First-principles data

Formula, Space group, System, Theory, Calculated band gap [eV]
Hf3Al2, No. 136, -, HISS, 0.00
K3CrH6, Fm-3m, "(110) surface, 11.9 Å film", HSE12s, 3.89
ThPb3, -, "(111)-oriented slab, roughly 11 angstroms thick", GGA-PBEsol, 0.00
Co8Al, No. 139, "(101) surface, 9.4 Å thick film", HSE, 0.00